First-principles data

orthorhombic Ba2SrZr2SnO9 (space group Cmmm, #65)
functional: PW91
remark: doubtful: it includes the strain energy of another functional's geometry
energy of mixing from Ba3Zr2SnO9 and Sr3Zr2SnO9 in the Cmmm structure: 0.158 meV/atom

orthorhombic BaSr2Zr2SnO9 (space group Cmmm, #65)
functional: DFT-PBE
remark: doubtful: the cell and its end members may not have kept one structure
energy of mixing from Ba3Zr2SnO9 and Sr3Zr2SnO9 in the Cmmm structure: 1.074 meV/atom